Calculated properties

Within r2SCAN on HSE06 geometries, a Pd-on-Ga substitution (Pd_{Ga}) in zinc blende AsGa (charge -1, spin 1, about C3v symmetry, nucleus: As with 4 Ga at 2.44 to 2.45 Å, 6.25 Å from the atom with the most spin, mean of 3 alike) (remark: the ground state is unsure; sensitive to the k-mesh; the isotropic part lacks core polarization; in a test radical the isotropic part was over 25% off the all-electron value) is found to have an isotropic ⁷⁵As hyperfine coupling a of 10.5 MHz and an axial ⁷⁵As hyperfine coupling b (A∥ = a + 2b) of 2.73 MHz.